First-principles data

Q: What does DFT-HSE06 give for SnO2 [P3121]?
A: The calculated smallest valence-to-conduction band separation at the same k-point is 3.47 eV.
Experiment gives SnO2 (P42/mnm) a band gap of 3.6 eV (n-type).

Task: estimate the DFT-HSE06 result for monoclinic YAsP<sub>4</sub> [P2<sub>1</sub>/m].
Answer: calculated smallest valence-to-conduction band separation at the same k-point 1.27 eV

Q: What does r2SCANh give for CsK(ClO4)2 [R-3m]?
A: The calculated smallest valence-to-conduction band separation at the same k-point is 7.75 eV, the calculated E<sub>g</sub> (with SOC) is 7.74 eV, the theoretical density is 3.00 g/cm³ and the E<sub>hull</sub> (compound itself excluded from the hull) is 40 meV/atom.

Q: What does DFT-HSE06 give for orthorhombic Ga<sub>2</sub>Sn<sub>2</sub>S<sub>5</sub> [Pna2<sub>1</sub>]?
A: The calculated smallest valence-to-conduction band separation at the same k-point is 2.40 eV and the calculated E<sub>g</sub> (with SOC) is 2.27 eV.
Measurements on Ga2Sn2S5 (orthorhombic) find a band gap of 2.14 eV.

Q: What does DFT-HSE06 give for PbTi3O7 [P21/m]?
A: The calculated smallest valence-to-conduction band separation at the same k-point is 3.67 eV.

Task: estimate the DFT-HSE06 result for monoclinic Rb<sub>2</sub>GeS<sub>3</sub> [C2/m].
Answer: calculated smallest valence-to-conduction band separation at the same k-point 3.48 eV

Q: What does DFT-HSE06 give for rhombohedral NdAlO<sub>3</sub> [R-3c] (remark: 4f levels left out)?
A: The calculated smallest valence-to-conduction band separation at the same k-point is 5.80 eV and the calculated E<sub>g</sub> (with SOC) is 5.72 eV.

Task: estimate the DFT-HSE06 result for ZrP2Se6 [R3].
Answer: calculated smallest valence-to-conduction band separation at the same k-point 2.31 eV